Calculated properties

r2SCAN+rVV10 predicts that the etch step (*Si)2(*SiH)SiI + HI(g) → (*Si)2SiI2 + *SiH2 (HI breaking the Si-Si dimer bond) on H-terminated Si(100)-(2×1) (one H per dimer atom) (computational cell spanning 1.18 nm² in the surface plane) has a change in zero-point energy from the separated reactants to the product of 0.09 eV.